According to HSE06 on r2SCAN geometries, an O atom (bonded to 1 In and 2 Ga at 1.82 to 2.18 Å) in amorphous InGaZnO4 of low density (5.53 g/cm³) (defect-free, quenched sample 1) (remark: such values missed their lab check; a learned potential made the glass) has a C_Q(¹⁷O) of 5.24 MHz.